BEEF-vdW predicts that Pb4AtI7 (space group Cm, #8) has a mean electron effective mass of 0.38 electron masses.